Crystal  Symmetry  Case  Method  Mean screening shift of the O 1s core level [eV]
CuV$_2$O$_6$  No. 2  element: O  r2SCAN meta-GGA  0.90
ZrSnO4  P2/c  element: O  r2SCAN meta-GGA  1.60